First-principles data

Ba₄AgAuO₆ (Cmcm, #63), at 20 GPa
functional: HSE
theoretical band gap: 2.70 eV

post-perovskite MnGeO₃
functional: HLE17
remark: not the ground state
theoretical band gap: 1.87 eV

HfTiP (P-62m, #189)
functional: HSE
theoretical band gap: 0.00 eV

Li₇Au₂ (P-31m, #162)
functional: HSE
theoretical band gap: 0.00 eV

Ag₂CdCa₃Ga₂S₈ (P1, #1), at 8 GPa
functional: HSE
theoretical band gap: 3.03 eV

Cs₂NaSbO₄ (I-4, #82), at 1.5 GPa
functional: r²SCAN
theoretical band gap: 3.52 eV

C₄H₅F₂NO₂ (P2₁/c, #14)
functional: LDA
theoretical band gap: 5.38 eV

NaLiWO4 (I-4)
functional: DD-RSH-CAM
theoretical band gap: 9.29 eV

HgMg₃S₃Te (R3m, #160)
functional: r²SCAN
theoretical band gap: 0.65 eV

NbAl₆ (C2/m, #12), +1.6% uniaxial strain along [001]
functional: r²SCAN
theoretical band gap: 0.00 eV

Ag₄SnTe₄ (I-42m, #121)
functional: GGA-PBEsol
theoretical band gap: 0.00 eV

ZrNiSi₂ (Cmcm, #63)
functional: MS-B86bl
theoretical band gap: 0.00 eV